With r²SCAN+rVV10, we obtain for a surface Mg atom (bonded to 5 O, and to Cl of the adsorbate; 0.1 Å above the adsorbate-free surface's top heavy atom; one of 2 alike) beside the adsorbed product of the step Si2Cl6 → SiCl3* + SiCl3* (SiCl3 = trichlorosilyl) on bare MgO(100) (coverage 0.71 per nm²) (remark: the product may have lower forms) a shortest bond length Mg-O of 2.09 Å, a longest bond length Mg-O of 2.18 Å and a bond length Mg-Cl (to the adsorbate) of 2.67 Å.